First-principles data

H/Si(100)-(2×1) at 1 ML coverage (one H on each dimerized Si), band of the Si-H stretch of SiH bonded to three Si (4 modes per cell) at the reacting site after the step Si-H* + MoCl5 → Si-MoCl4* + HCl, 1.2 nm² cell by GGA-PBEsol (remark: the product may have lower forms) → mean length of the stretching bonds 1.504 Å